Q: What does r2SCAN+rVV10 give for IrTe2Cl in R3m?
A: The avg. Bader charge (Ir) is -0.40 e, the avg. Bader charge (Te) is 0.44 e and the avg. Bader charge (Cl) is -0.48 e.

Task: estimate the DFT-r2SCAN result for RhPtGa4 in I41/amd.
Answer: interband ε2 at 0.5 eV 66, interband ε2 at 0.75 eV 32, interband ε2 at 1 eV 26, interband ε2 at 1.25 eV 19, interband ε2 at 1.5 eV 10 and interband ε2 at 2 eV 4.4

Q: What does DFT-r2SCAN give for PtAgAsS2 in Cmc21?
A: The stiffness coefficient c11 is 151 GPa, the stiffness coefficient c12 is 84.7 GPa, the stiffness coefficient c13 is 54.2 GPa, the stiffness coefficient c22 is 153 GPa, the stiffness coefficient c23 is 66.7 GPa and the stiffness coefficient c33 is 205 GPa.

Q: What does DFT-r2SCAN give for LaScAu2Ga2 in P-3m1?
A: The ρλ figure of merit along the worst transport axis is 24.7 ×10⁻¹⁶ Ω m².

Q: What does DFT-r2SCAN give for Ta6CoSn2 in P-62m?
A: The nearest-neighbour Ta–Co distance is 2.47 Å and the nearest-neighbour Ta–Sn distance is 2.86 Å.

Task: estimate the DFT-r2SCAN result for InLa3B in Pm-3m.
Answer: reflectance at a wavelength of 450 nm 51 %, reflectance at a wavelength of 550 nm 52 %, reflectance at a wavelength of 633 nm 55 % and reflectance at a wavelength of 650 nm 54 %

Task: estimate the DFT-r2SCAN result for ScNbSi2 in P2/c.
Answer: interband ε2 at 3 eV 13 and interband ε2 at 5 eV 10

Task: estimate the DFT-r2SCAN result for Sc4CoTe in P21/m.
Answer: absolute local spin moment on Co including SOC 0.29 μ_B

Q: What does DFT-r2SCAN give for Zn2Yb in Imma?
A: The principal EFG component Vzz at the Zn site is 3.22 ×10²¹ V/m², the asymmetry parameter η of the Zn EFG tensor is 0.53, the Zn NQCC (absolute value) is 9.50 MHz and the highest-frequency Zn NQR line is 2.72 MHz.

Q: What does DFT-r2SCAN give for Ir5Sc6Ge in Immm?
A: The average volume of scandium atoms by Bader partitioning is 9.7 Å^3, the average volume of iridium atoms by Bader partitioning is 24.7 Å^3 and the average volume of germanium atoms by Bader partitioning is 21.4 Å^3.

Task: estimate the DFT-r2SCAN result for ScPTe in Pnma.
Answer: interband ε2 at 3 eV 21 and interband ε2 at 5 eV 12

Task: estimate the DFT-r2SCAN result for skutterudite FeSb3.
Answer: magnetic moment 0.00 μB per atom